Task: estimate the DFT (LDA) result for a neutral V-on-La antisite in MgLa2VO6 in R-3 (30-atom cell).
Answer: net spin moment of the cell 5.001 μB and largest spin moment on one atom 1.831 μB

Task: estimate the DFT-PBEsol result for a substitutional Cr impurity at the vanadium site (Cr_V) in monoclinic CaO6V2 in C2/m (16.7% Cr doping).
Answer: net spin moment of the cell 1 μB and largest spin moment on one atom 0.736 μB

Q: What does r²SCAN+rVV10 give for a substitutional Y impurity at the Bi site (Y_Bi) in rhombohedral BiFeO3 (on 1 of 8 sublattice sites)?
A: The net spin moment of the cell is 0.000 μB and the largest spin moment on one atom is 3.904 μB.

Q: What does r²SCAN+rVV10 give for a substitutional Co impurity at the Cu site (Co_Cu) in trigonal AuCu in P-3m1 (on 1 of 18 sublattice sites) (remark: doubtful)?
A: The net spin moment of the cell is 1.755 μB.

Q: What does PBEsol+SOC give for a substitutional Rb impurity at the Sr site (Rb_Sr) in monoclinic Ge2O5Sr in C2/c (on 1 of 4 sublattice sites)?
A: The net spin moment of the cell is 0.998 μB, the largest spin moment on one atom is 0.488 μB and the largest orbital moment on one atom, in size is 0.002 μB.

Q: What does LDA+U give for a substitutional Sb impurity at the Mo site (Sb_Mo) (site 2 of 2) in beta-MgMoO4 (on 1 of 4 sublattice sites)?
A: The net spin moment of the cell is 1 μB and the largest spin moment on one atom is 0.299 μB.

Q: What does DFT-r2SCAN give for a substitutional As impurity at the P site (As_P) in trigonal BaMnP2S8 in P-3 (on 1 of 6 sublattice sites)?
A: The net spin moment of the cell is 9 μB and the largest spin moment on one atom is 3.133 μB.

Task: estimate the DFT-r2SCAN result for a substitutional Br impurity at the Se site (Br_Se) (site 1 of 5) in triclinic Hf3S3Se5Zr in P1 (on 1 of 10 sublattice sites) (remark: doubtful).
Answer: net spin moment of the cell 0.290 μB and largest spin moment on one atom 0.071 μB

Q: What does rVV10 give for a neutral vacancy on the Cl sublattice (V_Cl) in triclinic ClINbSe2 in P-1 (30-atom host supercell)?
A: The net spin moment of the cell is 1 μB and the largest spin moment on one atom is 0.541 μB.

Task: estimate the vdW-DF-C09 result for a neutral Nb vacancy (site 2 of 2) in MgZrNb2O8 in P2 (48-atom cell).
Answer: net spin moment of the cell 5 μB and largest spin moment on one atom 1.177 μB

Q: What does DFT-HSE06 give for a substitutional In impurity at the Ge site (In_Ge) (site 2 of 2) in monoclinic Ge2Se8SiSn in P2 (on 1 of 8 sublattice sites)?
A: The net spin moment of the cell is 1 μB and the largest spin moment on one atom is 0.086 μB.

Q: What does MS-B86bl give for Pt substituting for Ge in Mg2GeO4 in Fd-3m (1 in 8)?
A: The net spin moment of the cell is 2 μB and the largest spin moment on one atom is 1.063 μB.

Q: What does DFT-PBEsol give for a substitutional O impurity at the F site (O_F) (3-fold site) in tetragonal CaF8LiU in I-4 (6.25% O doping)?
A: The net spin moment of the cell is 1 μB and the largest spin moment on one atom is 0.829 μB.

Q: What does r²SCAN+rVV10 give for a substitutional Re impurity at the Cu site (Re_Cu) in stannite Cu2SiTe4Zn in I-42m (on 1 of 10 sublattice sites) (remark: doubtful: the moment doesn't fit the electron count, so bands are partly filled on this k-mesh)?
A: The net spin moment of the cell is 1.5 μB and the largest spin moment on one atom is 0.777 μB.

Task: estimate the PBEsol+SOC result for a substitutional Ti impurity at the In site (Ti_In) (next to 3 As and 1 P) in monoclinic As5Ga2In4P in C2 (on 1 of 12 sublattice sites) (remark: doubtful: the moment doesn't fit the electron count, so bands are partly filled on this k-mesh).
Answer: net spin moment of the cell 0.833 μB, largest spin moment on one atom 0.643 μB and largest orbital moment on one atom, in size 0.010 μB

Q: What does r²SCAN+D3(BJ) give for a substitutional Mo impurity at the In site (Mo_In) in hexagonal InO3Y in P6_3cm (on 1 of 6 sublattice sites)?
A: The net spin moment of the cell is 1 μB.